DFT results

- clean Ru(0001), C atom (bonded to H and 2 C, and to 2 Ru of the surface; one of 2 alike) of intact adsorbed RuCp2, coverage 0.99 × 10¹⁴ cm⁻²: r2SCAN+rVV10 (remark: partly dissociated, with a bond stretched by over 18%; at best metastable, as a reacted form is lower) bond length C-H 1.16 Å, shortest bond length C-C 1.48 Å, longest bond length C-C 1.49 Å, shortest bond length C-Ru (to the surface) 2.14 Å, longest bond length C-Ru (to the surface) 2.35 Å, height above the adsorbate-free surface's top heavy atom 1.9 Å